First-principles data

rev-vdW-DF2 run on Cp adsorbed on Ni(111) finished: shortest C-Ni distance (adsorbate C, surface Ni) = 1.99 angstrom, r_max(C–C), adsorbate-internal bonds = 1.47 angstrom
rev-vdW-DF2 run on SiI2OC(CH3)(CHC(CH3)(O)) adsorbed on Ni/Si-terminated NiSi(111) (remark: some starts fell apart, so it may be short-lived) finished: shortest C-Ni distance (adsorbate C, surface Ni) = 2.26 angstrom, shortest O-Si distance (adsorbate O, surface Si) = 1.70 angstrom, shortest C-Si distance (adsorbate C, surface Si) = 1.97 angstrom, shortest bond between an Si atom of the adsorbate and an Si atom of the surface = 2.32 angstrom, r_max(C–C), adsorbate-internal bonds = 1.53 angstrom, maximum C–O bond distance in the adsorbate = 1.44 angstrom
rev-vdW-DF2 run on Al(acac)I2* on Al/Ni-terminated NiAl(110), acac: acetylacetonate finished: shortest C-Ni distance (adsorbate C, surface Ni) = 2.02 angstrom, shortest C-Al distance (adsorbate C, surface Al) = 2.53 angstrom, shortest O-Al distance (adsorbate O, surface Al) = 1.89 angstrom, shortest I-Ni distance (adsorbate I, surface Ni) = 2.87 angstrom, r_max(C–C), adsorbate-internal bonds = 1.52 angstrom, Al–O bond length in the adsorbate = 1.81 angstrom
rev-vdW-DF2 run on CH3CNC on Ni-terminated δ-Ni2Si(100), axes b < a < c finished: shortest C-Ni distance (adsorbate C, surface Ni) = 1.86 angstrom, shortest C-Si distance (adsorbate C, surface Si) = 1.92 angstrom, shortest N-Ni distance (adsorbate N, surface Ni) = 2.05 angstrom, maximum C–N bond distance in the adsorbate = 1.38 angstrom, d(C–C) in the adsorbate = 1.50 angstrom, C–H bond length in the adsorbate = 1.10 angstrom